compound & method & capacity for lithium uptake on discharge to 0.05 V [mAh/g] \\
\hline
rock-salt LaO & DFT (r2SCAN) & 0 \\